Relaxed structures from a DFT study of these cases:
- tricarbonyl(trimethylenemethane)ruthenium adsorbed on a full inhibitor layer of (dimethylamino)dimethyl(octyl)silane (bound by SiMe2(nOct)(NMe2) → SiC12H28N* + ½ H2; 1.9 per nm²) on bare Ru(0001)
- the reaction Ru(tmm)(CO)3 → Ru(tmm)(CO)2* + CO* (Ru(tmm)(CO)3 = tricarbonyl(trimethylenemethane)ruthenium) at a full inhibitor layer of (dimethylamino)dimethyl(octyl)silane (bound by SiMe2(nOct)(NMe2) → SiC12H28N* + ½ H2; 1.9 per nm²) on bare Ru(0001)
- the reaction Ru(tmm)(CO)3 → Ru(tmm)(CO)3* (between the inhibitors; Ru(tmm)(CO)3 = tricarbonyl(trimethylenemethane)ruthenium) at a full inhibitor layer of (dimethylamino)dimethyl(octyl)silane (bound by SiMe2(nOct)(NMe2) → SiC12H28N* + ½ H2; 1.9 per nm²) on bare Ru(0001)
- the reaction Ru(tmm)(CO)3 → C7H5O3Ru* + H* (by C-H scission; Ru(tmm)(CO)3 = tricarbonyl(trimethylenemethane)ruthenium) at a full inhibitor layer of (dimethylamino)dimethyl(octyl)silane (bound by SiMe2(nOct)(NMe2) → SiC12H28N* + ½ H2; 1.9 per nm²) on bare Ru(0001)
- tricarbonyl(trimethylenemethane)ruthenium adsorbed on a full inhibitor layer of (dimethylamino)dimethyl(octyl)silane (bound by SiMe2(nOct)(NMe2) → SiC12H28N* + ½ H2; 1.9 per nm²), less one molecule per cell, on bare Ru(0001)
- the reaction Ru(tmm)(CO)3 → C7H5O3Ru* + H* (by C-H scission; Ru(tmm)(CO)3 = tricarbonyl(trimethylenemethane)ruthenium) at a full inhibitor layer of (dimethylamino)dimethyl(octyl)silane (bound by SiMe2(nOct)(NMe2) → SiC12H28N* + ½ H2; 1.9 per nm²), less one molecule per cell, on bare Ru(0001)
- the reaction Ru(tmm)(CO)3 → Ru(tmm)(CO)2* + CO* (Ru(tmm)(CO)3 = tricarbonyl(trimethylenemethane)ruthenium) at a full inhibitor layer of (dimethylamino)dimethyl(octyl)silane (bound by SiMe2(nOct)(NMe2) → SiC12H28N* + ½ H2; 1.9 per nm²), less one molecule per cell, on bare Ru(0001)
- the reaction Ru(tmm)(CO)3 → Ru(tmm)(CO)3* (between the inhibitors; Ru(tmm)(CO)3 = tricarbonyl(trimethylenemethane)ruthenium) at a full inhibitor layer of (dimethylamino)dimethyl(octyl)silane (bound by SiMe2(nOct)(NMe2) → SiC12H28N* + ½ H2; 1.9 per nm²), less one molecule per cell, on bare Ru(0001)

They can include metastable forms and reference structures, such as a clean host or a free molecule. Learned potentials proposed many of the starting structures, and made any amorphous part.

A slab (C43H90N3O3Ru101Si3), relaxed in r2SCAN+rVV10 with the first 50 atoms held:
243
Lattice="13.485 0 0 -6.7425 11.6784 0 0 0 30" pbc="T T F"
Ru 0 1.557 6
Ru 2.697 1.557 6
Ru 5.394 1.557 6
Ru 8.091 1.557 6
Ru 10.788 1.557 6
Ru -1.349 3.893 6
Ru 1.348 3.893 6
Ru 4.045 3.893 6
Ru 6.742 3.893 6
Ru 9.439 3.893 6
Ru -2.697 6.229 6
Ru 0 6.229 6
Ru 2.697 6.229 6
Ru 5.394 6.229 6
Ru 8.091 6.229 6
Ru -4.046 8.564 6
Ru -1.349 8.564 6
Ru 1.348 8.564 6
Ru 4.045 8.564 6
Ru 6.742 8.564 6
Ru -5.394 10.9 6
Ru -2.697 10.9 6
Ru 0 10.9 6
Ru 2.697 10.9 6
Ru 5.394 10.9 6
Ru 1.348 0.779 8.126
Ru 4.045 0.779 8.126
Ru 6.742 0.779 8.126
Ru 9.439 0.779 8.126
Ru 12.136 0.779 8.126
Ru 0 3.114 8.126
Ru 2.697 3.114 8.126
Ru 5.394 3.114 8.126
Ru 8.091 3.114 8.126
Ru 10.788 3.114 8.126
Ru -1.349 5.45 8.126
Ru 1.348 5.45 8.126
Ru 4.045 5.45 8.126
Ru 6.742 5.45 8.126
Ru 9.439 5.45 8.126
Ru -2.697 7.786 8.126
Ru 0 7.786 8.126
Ru 2.697 7.786 8.126
Ru 5.394 7.786 8.126
Ru 8.091 7.786 8.126
Ru -4.046 10.121 8.126
Ru -1.349 10.121 8.126
Ru 1.348 10.121 8.126
Ru 4.045 10.121 8.126
Ru 6.742 10.121 8.126
Ru 2.692 1.563 10.223
Ru 5.372 1.554 10.233
Ru 1.338 3.896 10.24
Ru 6.747 3.903 10.233
Ru 9.44 3.891 10.216
Ru -0.004 6.205 10.245
Ru 2.699 6.235 10.232
Ru 5.39 6.24 10.248
Ru 8.109 6.23 10.248
Ru 1.358 8.565 10.226
Ru 4.069 8.567 10.217
Ru 6.747 8.556 10.245
Ru 8.092 1.535 10.263
Ru -0.02 1.569 10.26
Ru 10.79 1.578 10.27
Ru -1.34 3.899 10.263
Ru 4.02 3.907 10.252
Ru -2.691 6.218 10.266
Ru -4.046 8.557 10.263
Ru -1.365 8.571 10.266
Ru -5.39 10.894 10.256
Ru -2.692 10.897 10.256
Ru -0.015 10.89 10.253
Ru 2.691 10.898 10.253
Ru 5.401 10.894 10.25
Ru 12.14 0.73 12.295
Ru 1.393 0.77 12.253
Ru 4.062 0.785 12.306
Ru 6.629 0.765 12.329
Ru 2.709 3.137 12.27
Ru 8.084 3.131 12.306
Ru 5.351 3.162 12.276
Ru -1.353 5.437 12.312
Ru 4.037 5.457 12.281
Ru 6.774 5.501 12.324
Ru -2.702 7.794 12.297
Ru 0.019 7.769 12.273
Ru 2.643 7.761 12.292
Ru 8.096 7.817 12.296
Ru -4.035 10.117 12.296
Ru 1.338 10.129 12.27
Ru 4.013 10.09 12.265
Ru 6.727 10.151 12.316
Ru 9.497 0.714 12.355
Ru 0.041 3.077 12.392
Ru 10.759 3.165 12.433
Ru 5.42 7.79 12.394
Ru -1.333 10.08 12.397
Ru 1.362 5.452 12.523
Ru 9.487 5.52 12.498
H 7.975 1.454 13.184
C 6.94 4.07 13.796
C 1.465 7.068 13.813
C 10.006 2.285 14.034
H 0.384 7.493 14.032
C 4.99 1.034 14.202
H 12.244 0.048 14.341
H 6.125 1.126 14.288
O 5.838 3.764 14.332
H 3.024 9.579 14.277
C 6.203 10.858 14.277
H 1.587 1.121 14.378
C 9.619 5.869 14.428
O 10.121 1.144 14.498
H 2.575 2.622 14.454
H 7.761 8.371 14.517
H 1.031 9.609 14.528
H 4.707 2.003 14.614
N 0.473 2.931 14.596
H -4.214 10.236 14.58
Ru 8.856 3.898 14.684
Si 0.838 4.733 14.711
H 7.342 6.639 14.741
N 5.685 7.929 14.682
N -1.016 10.034 14.749
C 1.66 2.132 14.832
H 1.855 7.161 14.831
H -6.364 11.179 14.775
H 0.687 11.334 14.845
H -1.635 5.007 14.884
H 5.162 5.908 14.996
C 7.09 7.656 15.027
H -2.268 8.333 15.004
H 3.813 7.048 15.08
C 0.392 10.311 15.084
H -1.523 2.896 15.245
O -3.633 6.697 15.25
C 4.857 6.899 15.342
Si 5.312 9.59 15.298
C 3.477 9.792 15.26
H -0.554 8.094 15.375
C -1.384 8.787 15.442
Si -2.072 11.335 15.365
H -0.651 1.378 15.479
C -0.571 2.462 15.517
C -0.769 5.326 15.471
C -3.782 10.632 15.515
H 3.204 10.809 15.542
H -0.838 6.4 15.576
H 1.814 1.965 15.907
H 3.118 4.768 15.857
H -4.449 11.415 15.874
H 3.014 9.091 15.964
C 8.09 2.414 16.052
H 7.271 7.759 16.106
H 8.704 1.52 16.205
C 2.073 4.831 16.184
H -3.806 9.822 16.247
H 0.586 10.141 16.152
H 6.683 4.65 16.333
C 7.755 4.755 16.444
H 4.972 6.932 16.436
H -0.318 2.742 16.546
H -0.894 4.898 16.471
H -1.563 8.962 16.513
H 3.658 1.7 16.738
C 8.529 3.596 16.727
C 9.938 3.833 16.691
H 8.143 5.724 16.738
H 2.205 6.941 16.699
H 10.597 2.978 16.771
H 1.893 3.91 16.761
H -5.899 10.716 16.927
H 6.212 0.594 17.008
H 10.337 4.798 16.99
C 5.195 0.188 17.089
C 5.689 9.715 17.148
C 1.879 6.002 17.158
H 5.775 2.793 17.433
H 0.813 6.134 17.375
H 4.955 10.472 17.459
C 4.253 1.316 17.575
H 5.349 8.798 17.643
C 7.068 10.115 17.675
H 7.685 9.224 17.822
H 2.529 10.86 17.791
H -1.508 11.041 17.806
H 0.593 1.139 17.995
H 12.39 0.692 18.098
C 5.005 2.505 18.161
H 2.194 8.597 18.202
H 3.526 0.92 18.296
H 4.322 3.356 18.253
H 3.698 5.819 18.311
C 2.614 5.827 18.486
H 9.394 0.751 18.581
C -0.155 0.697 18.667
H -0.048 3.424 18.745
H 5.967 4.884 18.743
C 2.284 11.407 18.705
H 6.708 7.251 18.796
H 1.193 11.459 18.773
H 11.764 2.921 18.893
H 2.367 4.839 18.894
H 3.759 8.329 18.952
C 7.014 10.943 18.963
C 2.678 8.311 19.142
H 7.601 3.077 19.186
H -0.902 5.758 19.333
H -5.484 10.955 19.439
H 6.099 1.217 19.497
C 5.66 2.221 19.51
C -0.78 3.006 19.451
H 8.291 5.446 19.484
C 2.268 6.893 19.526
H -2.532 5.176 19.662
H 1.189 6.868 19.72
H 6.328 10.476 19.68
C 6.309 4.682 19.765
C 6.981 7.116 19.847
H 3.972 10.693 19.834
C -0.33 1.611 19.872
C 6.753 3.228 19.865
C 2.881 10.744 19.939
C -1.542 5.319 20.104
C 7.412 5.677 20.098
H 7.772 7.832 20.08
C 2.346 9.339 20.22
H 4.889 2.21 20.291
H 0.612 1.674 20.432
H 5.442 4.857 20.416
H 6.105 7.377 20.448
H 1.257 9.385 20.35
H 2.753 6.635 20.475
H 12.415 1.179 20.557
C -0.972 3.994 20.593
H 2.689 11.376 20.812
H 7.127 3.029 20.877
H -1.638 6.047 20.912
H -0.014 4.16 21.098
H 7.724 5.553 21.141
H 2.753 8.989 21.175
H -1.643 3.557 21.341

A slab (C43H90N3O3Ru101Si3), relaxed in r2SCAN+rVV10 with the first 50 atoms held:
243
Lattice="13.485 0 0 -6.7425 11.6784 0 0 0 30" pbc="T T F"
Ru 0 1.557 6
Ru 2.697 1.557 6
Ru 5.394 1.557 6
Ru 8.091 1.557 6
Ru 10.788 1.557 6
Ru -1.349 3.893 6
Ru 1.348 3.893 6
Ru 4.045 3.893 6
Ru 6.742 3.893 6
Ru 9.439 3.893 6
Ru -2.697 6.229 6
Ru 0 6.229 6
Ru 2.697 6.229 6
Ru 5.394 6.229 6
Ru 8.091 6.229 6
Ru -4.046 8.564 6
Ru -1.349 8.564 6
Ru 1.348 8.564 6
Ru 4.045 8.564 6
Ru 6.742 8.564 6
Ru -5.394 10.9 6
Ru -2.697 10.9 6
Ru 0 10.9 6
Ru 2.697 10.9 6
Ru 5.394 10.9 6
Ru 1.348 0.779 8.126
Ru 4.045 0.779 8.126
Ru 6.742 0.779 8.126
Ru 9.439 0.779 8.126
Ru 12.136 0.779 8.126
Ru 0 3.114 8.126
Ru 2.697 3.114 8.126
Ru 5.394 3.114 8.126
Ru 8.091 3.114 8.126
Ru 10.788 3.114 8.126
Ru -1.349 5.45 8.126
Ru 1.348 5.45 8.126
Ru 4.045 5.45 8.126
Ru 6.742 5.45 8.126
Ru 9.439 5.45 8.126
Ru -2.697 7.786 8.126
Ru 0 7.786 8.126
Ru 2.697 7.786 8.126
Ru 5.394 7.786 8.126
Ru 8.091 7.786 8.126
Ru -4.046 10.121 8.126
Ru -1.349 10.121 8.126
Ru 1.348 10.121 8.126
Ru 4.045 10.121 8.126
Ru 6.742 10.121 8.126
Ru 2.693 1.564 10.226
Ru 5.372 1.553 10.232
Ru -1.342 3.902 10.25
Ru 1.341 3.895 10.238
Ru 6.748 3.902 10.239
Ru 9.435 3.889 10.234
Ru -0.004 6.202 10.242
Ru 2.703 6.229 10.232
Ru 1.357 8.555 10.209
Ru 4.071 8.562 10.215
Ru 2.69 10.889 10.243
Ru 5.401 10.897 10.248
Ru 8.089 1.539 10.261
Ru -0.023 1.572 10.262
Ru 10.792 1.574 10.261
Ru 4.021 3.901 10.254
Ru -2.689 6.221 10.266
Ru 5.398 6.239 10.264
Ru 8.105 6.226 10.254
Ru -4.05 8.56 10.262
Ru -1.358 8.576 10.262
Ru 6.747 8.558 10.25
Ru -5.391 10.897 10.253
Ru -2.694 10.901 10.253
Ru -0.015 10.891 10.256
Ru 9.464 0.724 12.333
Ru 12.138 0.726 12.3
Ru 1.387 0.777 12.257
Ru 4.066 0.774 12.315
Ru 6.669 0.785 12.332
Ru 2.703 3.138 12.275
Ru 8.071 3.095 12.322
Ru 5.355 3.151 12.28
Ru -1.36 5.428 12.308
Ru 4.043 5.446 12.287
Ru 6.779 5.461 12.348
Ru -2.7 7.805 12.287
Ru 0.027 7.775 12.269
Ru 2.643 7.762 12.287
Ru 8.09 7.823 12.302
Ru -4.049 10.13 12.286
Ru 1.339 10.113 12.266
Ru 4.022 10.084 12.258
Ru 6.72 10.159 12.323
Ru 0.022 3.094 12.383
Ru 10.739 3.164 12.407
Ru 5.41 7.794 12.389
Ru -1.351 10.084 12.392
Ru 1.365 5.447 12.52
Ru 9.498 5.549 12.471
H 1.261 11.635 13.274
C 1.476 7.058 13.813
C 9.748 2.333 13.943
C 6.881 4.027 13.885
H 0.4 7.473 14.043
C 5.014 1.001 14.197
H 12.072 0.072 14.303
H 6.155 1.012 14.276
H 2.835 9.57 14.31
C 6.05 10.888 14.255
H 1.328 1.088 14.396
O 5.764 3.731 14.379
C 9.568 5.873 14.442
O 9.84 1.201 14.451
H 2.427 2.499 14.52
H 7.689 8.508 14.497
H 4.762 1.982 14.593
N 0.353 2.973 14.585
Ru 8.761 3.995 14.676
Si 0.85 4.741 14.725
H 7.349 6.758 14.736
H -1.405 7.832 14.705
N 5.637 7.968 14.68
H -2.94 8.687 14.738
N -1.249 9.934 14.75
H -4.441 10.516 14.701
H 1.882 7.15 14.826
H 0.745 9.231 14.815
H 6.939 11.227 14.794
C 1.468 2.083 14.864
H -1.538 5.533 14.881
H 5.23 5.926 15.032
C 7.057 7.767 15.019
H 3.817 6.989 15.086
C -1.924 8.689 15.128
H -1.661 3.163 15.18
H 0.567 10.931 15.228
H 12.484 1.532 15.329
O -3.683 6.658 15.304
Si 5.172 9.611 15.284
C 3.327 9.774 15.273
C 0.108 9.947 15.329
C -0.778 2.591 15.444
C 4.866 6.903 15.354
Si -2.151 11.348 15.381
C -0.664 5.504 15.538
C -3.916 10.827 15.616
H 3.059 10.79 15.57
H 3.173 4.725 15.774
H -0.454 6.528 15.845
H 1.564 1.898 15.943
H 2.903 9.073 16
H 7.243 7.881 16.096
H -4.472 11.652 16.058
C 2.144 4.748 16.153
H -1.975 8.553 16.219
C 9.36 3.211 16.342
H -3.951 9.998 16.326
H -0.967 4.962 16.437
H 4.974 6.962 16.447
H 0.074 9.687 16.396
H 10.073 2.41 16.539
H -0.524 2.772 16.493
H 6.702 4.399 16.494
C 7.74 4.731 16.452
H 4.068 2.034 16.587
H 7.825 5.808 16.591
H 2.012 3.796 16.686
H 2.204 6.837 16.753
H 6.228 0.506 17.03
H -5.975 10.596 16.969
C 5.17 0.226 17.086
C 5.517 9.775 17.136
C 1.967 5.862 17.193
C 8.658 3.937 17.326
H 4.812 10.578 17.397
C 4.351 1.473 17.486
H 0.915 5.921 17.488
H 5.1 8.892 17.632
C 6.891 10.108 17.722
H -1.65 11.12 17.846
H 12.344 0.798 17.889
H 0.57 1.165 17.901
H 2.134 10.632 17.896
H 3.407 1.165 17.955
H 6.106 2.595 18.021
H 7.414 9.184 17.989
H 3.862 5.747 18.238
H 4.593 3.417 18.343
H 2.199 8.391 18.299
C 5.089 2.444 18.404
C -0.251 0.792 18.531
H -1.62 3.151 18.484
C 2.79 5.674 18.466
H 0.086 3.547 18.594
H 8.794 0.517 18.702
C 8.826 3.986 18.665
H 2.63 4.653 18.835
C 1.86 11.126 18.831
C 6.822 11.039 18.939
H 3.785 8.233 19.036
H 0.782 11.001 18.966
H -2.383 5.464 19.105
H -0.693 5.962 19.084
C -0.771 3.183 19.18
H 9.571 3.372 19.162
C 2.711 8.121 19.229
H 8.242 4.664 19.277
H -5.703 11.03 19.467
H 5.871 4.729 19.565
C 2.422 6.664 19.571
H 6.074 10.664 19.648
C -0.478 1.77 19.676
C -1.482 5.55 19.719
H 1.356 6.553 19.807
H 3.704 10.656 19.843
H 5.533 0.982 19.927
C 5.15 2.006 19.862
C 2.626 10.558 20.021
H 6.498 7.04 20.248
H 12.166 1.42 20.289
H 0.398 1.783 20.337
H 4.127 1.98 20.263
C -1.079 4.192 20.28
C 2.303 9.095 20.329
H 7.067 2.786 20.451
H -1.681 6.273 20.513
H 2.963 6.402 20.487
H 1.225 8.995 20.516
C 5.666 4.402 20.591
C 6.015 2.924 20.727
H 4.587 4.543 20.74
H -1.887 3.801 20.91
H -0.205 4.295 20.933
H 2.407 11.162 20.907
C 6.187 6.784 21.266
H 2.802 8.805 21.261
H 5.126 7.032 21.355
H 7.502 5.09 21.472
C 6.431 5.307 21.548
H 5.926 2.625 21.778
H 6.738 7.428 21.955
H 6.148 5.071 22.58

A slab (C36H84N3Ru100Si3), relaxed in r2SCAN+rVV10 with the first 50 atoms held:
226
Lattice="13.485 0 0 -6.7425 11.6784 0 0 0 30" pbc="T T F"
Ru 0 1.557 6
Ru 2.697 1.557 6
Ru 5.394 1.557 6
Ru 8.091 1.557 6
Ru 10.788 1.557 6
Ru -1.349 3.893 6
Ru 1.348 3.893 6
Ru 4.045 3.893 6
Ru 6.742 3.893 6
Ru 9.439 3.893 6
Ru -2.697 6.229 6
Ru 0 6.229 6
Ru 2.697 6.229 6
Ru 5.394 6.229 6
Ru 8.091 6.229 6
Ru -4.046 8.564 6
Ru -1.349 8.564 6
Ru 1.348 8.564 6
Ru 4.045 8.564 6
Ru 6.742 8.564 6
Ru -5.394 10.9 6
Ru -2.697 10.9 6
Ru 0 10.9 6
Ru 2.697 10.9 6
Ru 5.394 10.9 6
Ru 1.348 0.779 8.126
Ru 4.045 0.779 8.126
Ru 6.742 0.779 8.126
Ru 9.439 0.779 8.126
Ru 12.136 0.779 8.126
Ru 0 3.114 8.126
Ru 2.697 3.114 8.126
Ru 5.394 3.114 8.126
Ru 8.091 3.114 8.126
Ru 10.788 3.114 8.126
Ru -1.349 5.45 8.126
Ru 1.348 5.45 8.126
Ru 4.045 5.45 8.126
Ru 6.742 5.45 8.126
Ru 9.439 5.45 8.126
Ru -2.697 7.786 8.126
Ru 0 7.786 8.126
Ru 2.697 7.786 8.126
Ru 5.394 7.786 8.126
Ru 8.091 7.786 8.126
Ru -4.046 10.121 8.126
Ru -1.349 10.121 8.126
Ru 1.348 10.121 8.126
Ru 4.045 10.121 8.126
Ru 6.742 10.121 8.126
Ru -0.011 1.561 10.242
Ru 5.385 1.553 10.204
Ru 8.1 1.561 10.234
Ru 10.788 1.554 10.243
Ru 1.343 3.895 10.237
Ru 9.437 3.891 10.247
Ru -0.002 6.21 10.245
Ru 2.699 6.226 10.233
Ru 8.09 6.224 10.247
Ru 1.361 8.562 10.231
Ru 4.066 8.561 10.23
Ru 2.7 10.895 10.25
Ru 2.706 1.559 10.256
Ru -1.34 3.903 10.256
Ru 4.03 3.898 10.275
Ru 6.738 3.889 10.255
Ru -2.694 6.235 10.259
Ru 5.392 6.238 10.257
Ru -4.048 8.563 10.261
Ru -1.366 8.578 10.259
Ru 6.735 8.563 10.26
Ru -5.401 10.892 10.264
Ru -2.696 10.898 10.269
Ru -0.008 10.895 10.254
Ru 5.398 10.892 10.262
Ru 1.378 0.765 12.277
Ru 6.766 0.798 12.281
Ru 9.447 0.775 12.282
Ru 12.09 0.768 12.278
Ru 2.698 3.142 12.296
Ru 5.366 3.117 12.331
Ru 8.136 3.134 12.295
Ru 10.751 3.109 12.283
Ru -1.404 5.447 12.317
Ru 4.069 5.416 12.304
Ru 6.753 5.403 12.277
Ru 9.442 5.446 12.298
Ru -2.726 7.783 12.301
Ru 0.006 7.781 12.287
Ru 2.629 7.757 12.31
Ru 8.128 7.771 12.283
Ru -4.033 10.126 12.296
Ru 4.016 10.12 12.299
Ru 1.371 10.156 12.279
Ru 4.053 0.78 12.351
Ru -0.01 3.069 12.361
Ru 5.412 7.739 12.396
Ru -1.348 10.123 12.405
Ru 6.742 10.12 12.369
Ru 1.324 5.448 12.542
C 1.415 7.079 13.816
C 5.362 1.42 13.94
H 0.323 7.525 14.04
H 6.523 1.203 14.062
H 5.322 2.478 14.333
H 1.008 1.052 14.489
N 0.033 2.933 14.545
H 3.277 9.676 14.456
C 6.772 10.188 14.525
Si 0.499 4.716 14.647
H 7.051 5.885 14.569
H 2.084 2.449 14.738
H -1.951 5.545 14.693
H 4.688 5.592 14.733
N 5.639 7.477 14.68
H 7.775 7.513 14.67
H 11.423 3.102 14.812
H 1.767 7.141 14.849
H 0.738 9.298 14.822
H -5.694 9.918 14.828
N -1.12 10.32 14.814
H 0.876 11.059 14.849
H 12.048 1.448 14.853
H 6.604 11.21 14.884
C 1.097 2.04 14.977
C 6.944 6.884 15.024
H 3.623 6.984 15.022
H -1.479 8.259 14.985
C -1.225 2.485 15.152
C 4.609 6.577 15.222
H -2.917 9.248 15.157
C 0.297 10.211 15.228
Si 4.959 0.241 15.335
H -4.212 11.292 15.251
C -1.077 5.494 15.362
Si 5.569 9.133 15.413
C -1.858 9.188 15.41
C 3.808 9.747 15.42
H -0.863 6.514 15.681
H 3.794 10.8 15.724
H 2.714 4.596 15.858
C -3.501 11.664 15.988
H 1.036 1.86 16.059
H 7.048 6.757 16.113
H 3.214 9.18 16.147
H -1.164 2.527 16.249
C 1.674 4.741 16.177
H 4.492 2.634 16.341
H -1.386 4.933 16.251
H 4.738 6.422 16.304
H 0.391 10.183 16.323
H 2.872 0.927 16.391
H 6.922 1.244 16.47
H -1.737 9.158 16.504
H 6.676 3.745 16.623
H 1.414 3.84 16.75
H 1.985 6.831 16.699
C 5.898 1.009 16.784
H -3.453 10.957 16.822
H -5.443 9.598 16.903
C 5.153 2.315 17.159
C 1.591 5.918 17.156
C 5.992 8.929 17.256
H 0.545 6.137 17.399
C 6.048 3.505 17.492
H 0.892 0.346 17.633
H 5.689 7.928 17.586
H 5.989 0.351 17.654
H 5.398 4.372 17.65
C 7.427 9.23 17.731
H 5.291 9.598 17.77
H 2.441 10.723 17.859
H 4.484 2.12 18.005
H 5.983 11.544 17.952
H 7.905 8.306 18.069
H 3.418 5.552 18.239
H 0.108 2.721 18.295
H 2.013 8.477 18.257
C -6.512 11.639 18.417
H 7.724 2.584 18.483
H 8.14 5.078 18.5
C 2.347 5.658 18.458
H 9.554 0.571 18.65
H 12.004 2.09 18.689
C 6.928 3.297 18.72
H 3.646 8.068 18.746
C 2.389 11.255 18.81
H 2.026 4.689 18.861
H -0.761 5.058 18.936
C 7.472 10.267 18.854
H 5.929 6.011 18.966
C -0.487 2.29 19.112
C 2.611 8.127 19.106
H 1.332 11.382 19.061
H -4.988 10.362 19.231
C 7.534 4.587 19.273
H -2.322 4.363 19.37
H 6.326 2.831 19.513
C 2.147 6.735 19.522
C 0.133 0.971 19.553
H 4.178 10.385 19.644
C -1.322 4.589 19.749
H 6.865 9.915 19.697
C 6.483 5.564 19.8
H 1.085 6.775 19.799
C 3.123 10.509 19.919
H 1.129 1.151 19.976
H 8.225 4.337 20.086
H 7.796 7.247 20.098
C -0.623 3.322 20.223
C 2.529 9.14 20.245
H 5.442 8.097 20.317
H 13.013 0.543 20.362
H 5.741 5.005 20.387
H 2.688 6.442 20.43
H -1.426 5.323 20.549
H 1.48 9.262 20.544
H 0.371 3.568 20.616
C 7.048 6.684 20.666
H 3.119 11.121 20.827
H -1.179 2.88 21.057
H 3.047 8.727 21.117
C 5.959 7.628 21.159
H 7.577 6.246 21.519
H 5.211 7.086 21.745
H 6.362 8.425 21.787
